First-principles data

When MgCoGa (Imma) (element: Co) is calculated with r2SCAN, the mean Co 2p3/2 core-level shift due to screening is -0.66 eV.